Simulation summary

Q: What does HSE06 give for Ag on Zn's site next to N on O's site in wurtzite ZnO (P63mc) (charge +1, spin 1/2, about Cs symmetry, nucleus: Ag with 1 N at 2.12 Å, 2 O at 2.32 to 2.33 Å and 1 Zn at 2.71 Å, part of the defect, 2.12 Å from the atom with the most spin) (remark: this charge is never the stable one; the ground state is unsure)?
A: The net unpaired spin inside the atomic Voronoi polyhedron is -0.043 electrons, the s-orbital spin population in the atom's PAW sphere is -0.023 electrons, the p-orbital spin population in the atom's PAW sphere is -0.005 electrons, the integrated d spin density inside the atomic PAW sphere is 0.072 electrons and the N<sub>f</sub>↑ − N<sub>f</sub>↓ in the atom's PAW sphere is 0.001 electrons.

Q: What does r2SCAN give for a Zn atom (bonded to 4 O; 3.36 Å from the defect) at an O vacancy (charge 0; the missing O was bonded to 1 Ga and 2 Zn; nearest metals Ga at 1.5 Å, Zn at 1.7 Å, Zn at 2.2 Å, Zn at 3.1 Å and Zn at 3.2 Å) in amorphous In-Ga-Zn-O (In:Ga:Zn = 1:1:4) (remark: such values missed their lab check; a learned potential made the glass)?
A: The ⁶⁷Zn NQCC (C_Q) is 13.0 MHz and the quadrupolar asymmetry is 0.89.

Q: What does RPBE + harmonic transition-state theory on rescaled r2SCAN geometries and vibrations give for migration of the H interstitial in cobalt disilicide (CoSi<sub>2</sub>) (Fm-3m, #225) (tunneling neglected) (remark: not checked against measurements)?
A: The log10 of the diffusion coefficient in m²/s at 100 °C is -9.1, the log10 of the diffusion coefficient in m²/s at 400 °C is -8.1, the log10 of the diffusion coefficient in m²/s at 800 °C is -7.7, the Arrhenius activation energy E<sub>a</sub> of diffusion at 400 °C is 0.15 eV and the log₁₀[D₀/(m² s⁻¹)] at 400 °C is -7.0.

Task: estimate the r2SCAN+rVV10 result for the ClF<sub>3</sub>/GaAs(110) adsorption system with a bare substrate (coverage 0.74 per nm², reacted: split into Cl (on As), F (on As) and 2 × F (on Ga), 3 Cl-F bonds opened) (remark: this method missed its lab check).
Answer: reactive adsorption energy from the gas (negative if exothermic) -8.53 eV

Q: What does ωB97M-V//ωB97X-D3(BJ) give for the gas-phase dissociation Hf(NHMe)(NMe2)3⁺ → Hf(NHMe)(NMe2)2 + NMe2⁺ (rearranged) (remark: not checked against measurements)?
A: The reaction energy for dissociation at 0 K is 2.91 eV.

Task: estimate the HSE06 result for a Pt-for-Be substitution in wurtzite beryllium oxide (P6<sub>3</sub>mc, #186).
Answer: minimum Pt–O interatomic distance in charge state +2 1.91 Å, off-center distance of the Pt dopant, charge state +2 0.51 Å, minimum Pt–O interatomic distance in charge state +1 1.96 Å, off-center distance of the Pt dopant, charge state +1 0.31 Å, minimum Pt–O interatomic distance in charge state 0 1.99 Å and off-center distance of the Pt dopant, charge state 0 0.25 Å

Task: estimate the PBEsol ΔSCF on r2SCAN+rVV10 geometries result for an N atom (bonded to 2 C and Ta, and to Ta of the surface; N-C 1.47 Å, N-Ta 2.27 Å, N-surface Ta 2.33 Å) of intact adsorbed Ta(NMe2)5 on clean, distorted cubic TaN(100) surface (surface coverage 0.65 nm⁻²) (remark: its lab check passed, but had no case like this; the thin slab distorts; the surface is metastable, as it has a lower form; partly dissociated, with a bond stretched by over 18%; the slab is probably too thin, so it may be 0.4 eV off).
Answer: N 1s binding energy (referenced to the Fermi level, calibrated to one measured line) 399.33 eV and N 1s binding energy shift relative to the substrate peak 0.69 eV

Task: estimate the rev-vdW-DF2 result for an ordered monolayer of the alcohol C8H18O (R-OH → RO* + H*, R = octyl, H* on a surface anion) on clean alpha-Al<sub>2</sub>O<sub>3</sub> (1-102) (packing density 2.74 molecules/nm², 2 per supercell) (remark: this kind of calculation missed its lab check).
Answer: height of the monolayer's topmost atom above that of the uncoated surface, excluding hydrogen atoms 6.1 Å